Crystal & Space group & Case & observed & Functional & Remark & Result \\
\hline
titanium pyroarsenate & P21/c, monoclinic & neutral oxygen vacancy & - & r2SCAN & - & change in total supercell magnetisation on introducing a vacancy 0.00 μB \\
Cs3CaMgZnAs3 & Aem2, orthorhombic & - & - & HSE06+D3 & - & cell volume per atom 30 A^3/atom \\
PaOI3 & C2/m, monoclinic & - & - & r2SCAN+rVV10 & - & G 12 GPa; elastic modulus (E) 30 GPa \\
(0001)-oriented alpha-cobalt surface & P63/mmc, hexagonal & - & Co (β (HCP), P63/mmc): mean surface energy = 2.1 J/m² & r2SCAN & - & surface energy 2.2 J/m² \\
Ca4P2O & I4/mmm, tetragonal & - & - & r2SCAN & - & magnetization M 0.0 Bohr magnetons per atom \\
(0001)-oriented Zr5C4 surface & R-3m, rhombohedral & - & - & r2SCAN & on (0001), with the saddle 0.09 eV below the gas & r2SCAN H2(g) dissociative chemisorption barrier 0 eV \\
Zn9In(CN2)10 & P1, triclinic & - & - & r2SCAN & - & compression modulus 72 GPa \\
bismuth telluride & P-3m1, trigonal & - & Bi2Te3 (tellurobismuthite, R-3m): density = 7.857 g/cm³ (calculated from X-ray cell) & r2SCAN+D4 & - & crystallographic density Dx 7.38 g/cm3; signed distance to the hull of all other phases (positive above) -60 meV per atom \\
TaCu6Ga4Al2 & Immm, orthorhombic & - & - & r2SCAN & - & crystallographic density Dx 8.46 g/cm3; signed distance to the hull of all other phases (positive above) 57 meV per atom; cohesive energy per atom 3.98 eV per atom; density of states at the Fermi level 0.20 per eV per atom \\
In2WO6 & P321, trigonal & - & - & r2SCAN & - & magnetization M 0.0 Bohr magnetons per atom \\
PbSn3Nb4O12F4 & P2/c, monoclinic & - & - & r2SCAN+rVV10 & - & theoretical band gap 1.9 eV \\
W3Te2Se4 & Cm, monoclinic & pair: Se Te & - & PET-MAD, in a cluster expansion on structures that the potential relaxed and DFT didn't & - & order–disorder transition temperature from an MLIP-based cluster expansion 70 K; onset temperature of the fully disordered phase (ML-potential cluster expansion) 80 K; anti-site defect concentration at T = 1000 K (MLIP-trained CE) 66.7 %; ordering energy ΔE_ord (CE trained on ML potential energies) 4 meV per atom \\